bare AlN (101̄0) surface, reaction N2H4(g) → NH2* + NH2* (dissociative adsorption; NH2 goes to the Al atom and NH2 to the N atom) at two top atoms that face each other across a trough (bare Al and bare N), simulation cell of area 1.23 nm² by RPBE//r2SCAN+rVV10 (remark: r2SCAN+rVV10 missed its lab check on barriers) => activation barrier (from the adsorbed state) 2.28 eV, transition-state energy (relative to the separated reactants) 0.47 eV, reverse barrier 1.90 eV
bare GaSb(110), etch step *Ga + *SbH2 + HF(g) → *Ga-F + SbH3(g) (HF turning SbH2 into SbH3; once the site has reacted with 2 HF), 1.58 nm² cell by RPBE//r2SCAN+rVV10 (remark: not checked against measurements; a higher saddle may lie on the way; the reference surface relaxed to a lower form) => activation barrier (from the adsorbed state) 1.03 eV, transition-state energy (relative to the separated reactants) 0.79 eV, reverse barrier (from the adsorbed products) 0.16 eV
β-Si₃N₄(0001) (NH₂: 6.0/nm², NH: 6.0/nm²), reaction N-SiH2(NMe2)* + NH3 → N-SiH2(NH2)* + HNMe2 (co-reactant's ligand exchange; following N-H* + SiH2(NMe2)2 → N-SiH2(NMe2)* + HNMe2; the grafted Si is bonded to one NH of the surface), simulation cell of area 1.50 nm² by HSE06-D3(BJ)//r2SCAN+rVV10 (remark: r2SCAN+rVV10 missed its lab check on barriers) => activation barrier (from the adsorbed state) 1.46 eV, transition-state energy (relative to the separated reactants) 1.17 eV, reverse barrier (from the adsorbed products) 1.30 eV
α-cristobalite SiO2(101) with 4.9 single silanols per nm², reaction O-B(OiPr)2* + H2O → O-B(OH)(OiPr)* + iPrOH (co-reactant's ligand exchange; following O-H* + B(OiPr)3 → O-B(OiPr)2* + iPrOH; the grafted B is bonded to one O of the surface), 1.63 nm² cell by RPBE//r2SCAN+rVV10 (remark: r2SCAN+rVV10 missed its lab check on barriers) => activation barrier (from the adsorbed state) 0.82 eV, transition-state energy (relative to the separated reactants) 0.64 eV, reverse barrier (from the adsorbed products) 0.87 eV, overall barrier (largest rise from any state to a later one, desorption included) 0.82 eV
hydroxylated α-phase Al₂O₃(0001) at 15.3 bridging OH per nm², reaction O-H* + SiF4 → O-SiF3* + HF (first ligand exchange), simulation cell of area 1.37 nm² by HSE06-D3(BJ)//r2SCAN+rVV10 (remark: r2SCAN+rVV10 missed its lab check on barriers; a lower path may exist) => activation barrier (from the adsorbed state) 0.38 eV, transition-state energy (relative to the separated reactants) -0.41 eV, reverse barrier (largest rise from a minimum to a saddle) 0.46 eV, overall barrier (largest rise from any state to a later one, desorption included) 0.71 eV
hydrogen-covered germanium (111) surface, reaction H* + H* → H2(g) (recombinative desorption) at two neighbouring top atoms (Ge-H and Sn-H), surface supercell of 1.25 nm² by rev-vdW-DF2//r2SCAN+rVV10 (remark: r2SCAN+rVV10 missed its lab check on barriers) => activation barrier 1.15 eV, reverse barrier (from the adsorbed products) 0.47 eV
GaN(10-10), with one NH2 on each top Ga and one H on each top N, etch step *Ga + *NH2 + HF(g) + H2O(g) → *Ga-F + H2O(g) + NH3(g) (HF turning NH2 into NH3, with H2O as the proton's relay), 0.99 nm² cell by HSE06-D3(BJ)//r2SCAN+rVV10 (remark: not checked against measurements) => activation barrier (from an intermediate) 0.41 eV, transition-state energy (relative to the separated reactants) -1.18 eV, reverse barrier (from an intermediate) 0.25 eV
H-terminated Ge(111) with one H per top-layer Ge atom, reaction Ge-H* + ZnEt2 → Ge-ZnEt* + C2H6 (ligand exchange on a hydrogen-ended surface), surface supercell of 1.25 nm² by r2SCAN+rVV10 (remark: not checked against measurements) => activation barrier (from the adsorbed state) 1.02 eV, transition-state energy (relative to the separated reactants) 0.60 eV, reverse barrier (from the adsorbed products) 2.09 eV, overall barrier (largest rise from any state to a later one, desorption included) 1.02 eV
clean (101̄0) facet of wurtzite-structure ZnO, ligand transfer O* + TaF5 → O-TaF4* + F*, which hands F to a top Zn atom (originally bonded to 3 O), cell area 1.34 nm² by RPBE//r2SCAN+rVV10 (remark: not checked against measurements; a higher saddle may lie on the way; the saddle may be that of another motion) => activation barrier (from the adsorbed state) 0.66 eV, transition-state energy (relative to the separated reactants) -0.53 eV, reverse barrier 0.00 eV
hydroxylated β-Ga₂O₃(010) surface (5.8 terminal OH nm⁻², 5.8 bridging OH nm⁻²), reaction O-GaEt2* + N2O → O-GaEt(OEt)* + N2 (oxidant's insertion; following O-H* + GaEt3 → O-GaEt2* + C2H6; the grafted Ga is bonded to one O and one OH of the surface), surface supercell of 1.37 nm² by ωB97M-V//r2SCAN+rVV10 (remark: not checked against measurements) => activation barrier (from the adsorbed state) 2.49 eV, transition-state energy (relative to the separated reactants) 2.07 eV, reverse barrier (from the adsorbed products) 6.03 eV, overall barrier (largest rise from any state to a later one, desorption included) 2.49 eV
hydroxylated m-HfO₂(1̄11) with 2.3 terminal and 2.3 bridging OH per nm², reaction O-H* + SiH2Me2 → O-SiHMe2* + H2 (first ligand exchange), simulation cell of area 1.31 nm² by r2SCAN+rVV10 (remark: this method missed its lab check on barriers; a higher saddle may lie on the way; other bonds change too) => activation barrier (from the adsorbed state) 0.79 eV, transition-state energy (relative to the separated reactants) 0.04 eV, reverse barrier (from the adsorbed products) 0.84 eV, overall barrier (largest rise from any state to a later one, desorption included) 0.79 eV
H-precovered InN(0001), reaction site excepted, reaction SiH2(g) + NH2* → NH(SiH3)* (insertion in a surface bond) at a surface In atom, H-covered to 0.75 monolayer, next to an H-covered In, 1.30 nm² periodic surface cell by r2SCAN+rVV10 (remark: not checked against measurements; a higher saddle may lie on the way; the surface rearranged as it relaxed) => activation barrier (from the adsorbed state) 3.34 eV, reverse barrier 2.58 eV
Si(100)-(2×1), with one H on each dimer atom, reaction Si-H* + MgCp2 → Si-C5H5* + MgH(C5H5) (ligand's swap with surface hydrogen), 1.18 nm² cell by HSE06-D3(BJ)//r2SCAN+rVV10 with a ωB97M-V cluster correction (remark: not checked against measurements) => activation barrier (from the adsorbed state) 1.60 eV, transition-state energy (relative to the separated reactants) 1.02 eV, reverse barrier (from the adsorbed products) 0.36 eV, overall barrier (largest rise from any state to a later one, desorption included) 1.63 eV
otherwise unpassivated GaN(101̄0) surface, reaction NH3(g) + CH3* → NH2* + CH4(g) (exchange with a surface group; the molecule's H atom bonds to the surface group's C atom, and the rest of the molecule stays on the surface) at a surface In atom next to N, H* on an N next to the site, 1.32 nm² cell by rev-vdW-DF2//r2SCAN+rVV10 (remark: not checked against measurements) => activation barrier (from the adsorbed state) 1.55 eV, transition-state energy (relative to the separated reactants) 0.08 eV, reverse barrier (from the adsorbed products) 0.95 eV
uncovered Re(0001) surface, etch step CH3F(g) → CH3 (on 3 Re) + F (on 3 Re) (CH3F breaking its C-F bond), cell area 1.05 nm² by RPBE//r2SCAN+rVV10 (remark: not checked against measurements) => activation barrier (from the adsorbed state) 1.20 eV, transition-state energy (relative to the separated reactants) 1.38 eV, reverse barrier 2.16 eV, overall barrier (largest rise from any state to a later one) 1.38 eV
bare InP(110), reaction Ga(C2H5)3(g) → Ga(C2H5)2* + C2H5* (dissociative adsorption; Ga(C2H5)2 goes to the P atom and C2H5 to the In atom) at two top atoms that face each other across a trough (bare In and bare P), surface supercell of 1.47 nm² by RPBE//r2SCAN+rVV10 (remark: r2SCAN+rVV10 missed its lab check on barriers) => activation barrier (from the adsorbed state) 0.13 eV, transition-state energy (relative to the separated reactants) 0.23 eV, reverse barrier 0.10 eV, overall barrier (largest rise from any state to a later one) 0.23 eV
diamond (111) (H-terminated apart from the reacting site), reaction H(g) + SiH3* → SiH2* + H2(g) (abstraction by a radical) at a surface C atom, H* on an C next to the site, 0.88 nm² cell by rev-vdW-DF2//r2SCAN+rVV10 (remark: r2SCAN+rVV10 missed its lab check on barriers) => activation barrier (from the adsorbed state) 0.02 eV, transition-state energy (relative to the separated reactants) -0.10 eV, reverse barrier (from the adsorbed products) 0.85 eV, overall barrier (largest rise from any state to a later one, desorption included) 0.05 eV
NiCl₂ (101̄4), ligand transfer Cl* + Sn(acac)2 → acac* + SnCl(acac), which hands acac to a top Ni atom (originally bonded to 5 Cl), cell area 1.44 nm² by RPBE//r2SCAN+rVV10 (remark: r2SCAN+rVV10 missed its lab check on barriers; a lower path may exist; crowded by its periodic images; no saddle was found; the barrier may be largely the molecule's release from another site) => activation barrier (from the adsorbed state) -0.36 eV
bare anatase TiO2(001), etch step CH3Cl(g) → CH3 (on 1 O) + Cl (on 1 Ti), with the surface's Ti-O parted (CH3Cl breaking its C-Cl bond), 1.28 nm² cell by RPBE//r2SCAN+rVV10 (remark: not checked against measurements; the surface is metastable, as it has a lower form) => activation barrier (from the adsorbed state) 0.93 eV, transition-state energy (relative to the separated reactants) 0.95 eV, reverse barrier 1.69 eV